Calculated properties

At the r2SCAN+rVV10 level, rhombohedral RbPrSe2(10-11) on top of tetragonal BaTe3(100) shows an ideal work of separation of 0.662 J/m^2, a shortest distance across the interface of 3.22 Å and an interface dipole potential step ΔV of -1.51 eV.
According to r2SCAN+rVV10, hexagonal Hf(10-11) on top of orthorhombic Sr3As4(110) (remark: this method failed a lab check: work of separation) has an ideal work of separation of 2.81 J/m^2.
At the DFT-r2SCAN level, orthorhombic ZrLa2O5 in #62 shows a mass density of 5.95 g/cm³, a signed distance to the hull of all other phases (positive above) of 20 meV atom⁻¹ and an atomization energy per atom of 7.21 eV per atom.
At the HSE06+SOC level, the In0.3125Ga0.6875As0.3125Sb0.6875/Al0.8125Ga0.1875As0.125Sb0.875 heterojunction grown on InAs(001) shows a VBM of In0.3125Ga0.6875As0.3125Sb0.6875 relative to Al0.8125Ga0.1875As0.125Sb0.875 of 0.314 eV and a theoretical bandgap of Al0.8125Ga0.1875As0.125Sb0.875 of 1.46 eV.